DFT results

PBEsol predicts that the 1T-RhTe2 (10-10) surface (#164) (film thickness 6.8 Å) has a ⟨dNN⟩ of 2.588 Å, a slab thickness between the outermost nuclei of 5.202 Å and a shortest nearest-neighbor distance of 2.571 Å.